r²SCAN+D3(BJ) run on stibnite Sb₂S₃ [Pnma, #62] finished: lowest optical phonon at the zone centre (negative if imaginary) = 23.87 cm⁻¹
r2SCAN run on FeSb₂ (iron antimonide) [I4/mcm, #140] finished: density of states within about 0.2 eV of the Fermi level = 0.462 states/eV per atom, spin polarisation near the Fermi level = -25.40 %, largest spin moment on one atom = 2.848 μB
AM05 run on Zn₄SnSiO₈ [I4̄, #82] finished: electron effective mass = 0.26 m_e
r2SCAN run on Mg₂PbS₃ (magnesium lead sulfide) [P3̄m1, #164] finished: volume = 21 Å³/atom
r2SCAN run on CsAgHfF₆ (cesium silver hafnium fluoride) [P312, #149], [11̄00]–[112̄0] shear strain: +6.75% (remark: without LO-TO splitting) finished: highest zone-center phonon = 576 cm-1
HSE06 run on Y-Pt-Cd compound Y₂Pt₂Cd [C2/m, #12] finished: volume = 22 Å³/atom
r2SCAN run on HfTaNbIr [F-43m] finished: volume = 17 Å³/atom
r2SCAN run on Ta10NiIr [P-1] finished: density = 16.71 g/cm³, mean distance to the nearest neighbour = 2.778 Å, lattice constant a = 5.388 Å, lattice constant b = 6.617 Å, lattice constant c = 6.977 Å, mean distance from Ir to its 8 nearest neighbours = 2.785 Å
WC run on Zr2Sn [Cmmm] finished: density of states within about 0.2 eV of the Fermi level = 0.793 states/eV per atom
r²SCAN+D3(BJ)-ATM run on NaPtPS₂O₂ [Ima2, #46] (remark: doubtful) finished: electron effective mass = 1.50 m_e
PBEsol run on MgCd4Se5 [R3m], +2.4% biaxial strain in the (0001) plane, other dimensions held (remark: without LO-TO splitting) finished: highest zone-center phonon = 279 cm-1
PBEsol run on monoclinic AlGaO₃ [C2/m, #12] finished: transverse speed of sound in a polycrystal = 4.221 km/s, elastic Debye temperature = 649.2 K
HISS run on ZrIrNiSi₂ (zirconium iridium nickel silicide) [I4̄m2, #119] finished: bulk modulus = 223 GPa
AK13 run on Ba3MoO6 [C2/m] finished: mean electronic relative permittivity = 4.264, long-wavelength refractive index (mean over directions) = 2.065
r²SCAN+D3(BJ) run on SrScAgTe3 [Cmcm] finished: calculated smallest direct gap = 0.882 eV
LDA run on Tl2CdGeS4 [I-42m] finished: bulk modulus = 39 GPa